Computed values

When a Ga atom (bonded to 4 O; 3.81 Å from the defect) at an O vacancy holding two H (charge 0; as two H on metals; the missing O was bonded to 1 Ga and 2 Zn; nearest metals Zn at 1.5 Å, Zn at 2.7 Å, Zn at 2.8 Å, Zn at 3.5 Å and Ga at 3.5 Å) in glassy InGaZnO4 is calculated with HSE06 on r2SCAN geometries (remark: such values missed their lab check; a learned potential made the glass; the structure isn't a minimum in HSE06; includes a lasting rearrangement of the glass), the ⁷¹Ga NMR quadrupolar coupling parameter C_Q is 14.8 MHz.